Simulation summary

formula, space group, theory, remark, mixing energy relative to SnC and SnGe in the F4̄3m structure [meV per atom]
Sn4Ge3C, P-43m, PET-OMAD-S (machine-learned potential), -, 114.2
Sn₄GeC₃, #215, GGA-PBE, -, 218.8
Sn₂GeC, #115, GGA-PBEsol, doubtful: it includes the strain energy of another functional's geometry, 238.2